DFT results

zinc-blende CdTe [No. 216] by PBE -> harmonic mean of the directional hole effective masses 0.145 m_0 [experiment: hole mass 0.72 m_e]
TaZrN2 [P3m1], at 6 GPa by PBE -> relative volume variation -2.980 %